Task: estimate the DFT (r2SCAN) result for Ba₃Cd₂P₄ in C2/m, No. 12.
Answer: volume 26.5 Å³ per atom

Task: estimate the DFT-PBEsol result for DyCuNiGe₂ in I4̄m2, No. 119 (-4.5% uniaxial deformation along [100]).
Answer: net magnetic moment 0.95 μB per atom

Q: What does r²SCAN+D3(BJ) give for C₁₀H₈I₂N₂Pt in C2/c, No. 15 (remark: doubtful)?
A: The hole mass (harmonic mean over directions) is 3.060 m_e.

Task: estimate the DFT-PBEsol result for La₂AlSi₂ in Immm, No. 71.
Answer: density of states within about 0.2 eV of the Fermi level 0.773 states/eV per atom, shear modulus (Hill average) 48.30 GPa, Young's modulus (Hill average) 119.5 GPa, Poisson's ratio (Hill average) 0.237, longitudinal speed of sound in a polycrystal 5.153 km/s and transverse speed of sound in a polycrystal 3.023 km/s

Task: estimate the HSEsol result for Ca₂NiN₂ in I4/mmm, No. 139 (+1.2% [001]/[110] shear strain).
Answer: largest spin moment on one atom 1.234 μB

Task: estimate the hybrid DFT (HSE06) result for NaMnSb₂ in P4/nmm, No. 129.
Answer: calculated band gap 0.00 eV

Task: estimate the DFT (LDA) result for NiCo₄Pd in P3m1, No. 156.
Answer: net magnetic moment 1.24 μB per atom

Q: What does DFT (r2SCAN) give for InGa₂BSb₄ in R3m, No. 160?
A: The density of states within about 0.2 eV of the Fermi level is 0.059 states/eV per atom.

Q: What does rev-vdW-DF2 give for OsO4 in C2/c (at 1.5 GPa)?
A: The median energy of the optical transitions is 5.527 eV.

Task: estimate the DFT-PBEsol result for La2Ag3Al in Fmmm (+6.75% shear strain between [001] and [010]).
Answer: calculated band gap 0.00 eV

Task: estimate the PET-OMat-S (machine-learned potential) result for Na₂CdSiSeS₃ in Cm, No. 8.
Answer: volume 22.4 Å³ per atom

Task: estimate the MN15-L result for Ge4SiC5 in R3m.
Answer: calculated band gap 0.00 eV

Task: estimate the PET-OMat-S (machine-learned potential) result for Zr₃Al₄ in Immm, No. 71.
Answer: volume 19.1 Å³ per atom

Task: estimate the DFT (r2SCAN) result for MgYPd₄SnPb in C2/m, No. 12 (external pressure of 20 GPa).
Answer: longest distance from Pd to its first shell of neighbours 3.371 Å and change in volume -12.18 %

Task: estimate the SevenNet-l3i5 (machine-learned potential) result for ordered Ti₂CTe₀.₅Se₀.₅ in P6̄m2, No. 187 (in the Zr₄C₂TeSe lattice).
Answer: elastic constant C11 109.0 GPa, elastic constant C12 41.39 GPa, elastic constant C13 13.48 GPa, elastic constant C33 -7.15 GPa and elastic constant C44 -1.95 GPa

Task: estimate the DFT-PBEsol result for Y2Ga3 in Cmcm.
Answer: volume 21.5 Å³ per atom

Task: estimate the PET-OMAD-S (machine-learned potential) result for ordered LiTaSe₁.₅S₀.₅ in P3m1, No. 156.
Answer: shear modulus (Hill average) 47.12 GPa, Young's modulus (Hill average) 116.5 GPa, elastic constant C11 164.0 GPa, elastic constant C12 55.22 GPa, elastic constant C13 35.30 GPa and elastic constant C33 105.0 GPa

Q: What does DFT (LDA) give for HgInBr₄ in P1̄, No. 2?
A: The hole mass (harmonic mean over directions) is 1.217 m_e.

Q: What does hybrid DFT (HSE06) give for BaMoS₄ in I4₁/a, No. 88 (+1.6% equibiaxial strain in (001))?
A: The calculated band gap is 1.92 eV.

Q: What does PET-OMat-S (machine-learned potential) give for Co₃AgRu₃ in I4mm, No. 107?
A: The shear modulus (Hill average) is 85.98 GPa, the Young's modulus (Hill average) is 222.8 GPa, the elastic constant C11 is 326.3 GPa, the elastic constant C12 is 80.56 GPa, the elastic constant C13 is 149.1 GPa and the elastic constant C33 is 229.4 GPa.

Task: estimate the optB88-vdW result for TaWCo3Ni3 in Amm2.
Answer: density of states within about 0.2 eV of the Fermi level 0.536 states/eV per atom

Task: estimate the DD-r²SCANH result for C₄H₄O₂ in P2₁, No. 4 (external pressure of 1 GPa).
Answer: calculated smallest direct gap 6.980 eV

Q: What does hybrid DFT (HSE06) give for ordered ZrTa₁.₅Nb₀.₅N in P4mm, No. 99 (+0.8% equibiaxial strain in (001))?
A: The calculated band gap is 0.00 eV.

Q: What does DFT-PBEsol give for Mg₃Pt₄Ga in P4/mmm, No. 123?
A: The density of states within about 0.2 eV of the Fermi level is 0.271 states/eV per atom, the shear modulus (Hill average) is 58.57 GPa, the Young's modulus (Hill average) is 155.1 GPa, the elastic constant C11 is 222.8 GPa, the elastic constant C12 is 89.77 GPa and the elastic constant C13 is 128.3 GPa.